Simulation summary

Calculations on a Si dangling bond (backed by three Si, a model of the Pb1 centre) with P in place of the Si near the interface of SiO<sub>2</sub> on (001) silicon (0.7 Å into the Si from interface 2) with HSE06 (remark: one site in one model; shallow levels aren't counted) yield an equilibrium charge state for any Fermi level position in the Si gap of 0.00 e.